DFT results

tetragonal Zr₂TaNb₂VN₂ (#107) | SevenNet-l3i5 (machine-learned potential) | incompressibility: 196 GPa
tetragonal ordered Cd₀.₇₅Zn₀.₂₅Te (#121) | HLE17 | computed largest spacing between adjacent energy levels near the Fermi level: 1.452 eV | computed HOMO-LUMO energy gap ΔEHL: 1.452 eV